Simulation summary

A neutral Sb atom on Ge's site in clean Ge(111)-(2×2) with adatoms (in-plane supercell area 1.66 nm²) was studied in RPBE//r2SCAN+rVV10 (remark: r2SCAN+rVV10 missed its lab check; its electronic state is in doubt), where its segregation energy from the sixth atomic layer to the second atomic layer (negative if favourable) equals -0.57 eV.